Simulation summary

A surface Co atom (bonded to 9 Co, and to B and Cl of the adsorbate; 0.1 Å above the adsorbate-free surface's top heavy atom; one of 3 alike) beside the adsorbed product of the step BCl3 → BCl2* + Cl* on clean (0001) surface of cobalt (adsorbate coverage of 1.19 per nm²) was studied in r²SCAN on r²SCAN+rVV10 geometries (remark: the product may have lower forms), where its Bader charge of Co (ground state) equals 0.07 e, its Bader charge of Co (with the core hole, counting its charge) equals -0.03 e, its local spin moment of Co (ground state) equals 1.66 μB, its local spin moment of Co (with the core hole) equals 0.39 μB and its range of the initial-state Co 2p3/2 shifts over the like atoms (highest less lowest) equals 0.19 eV.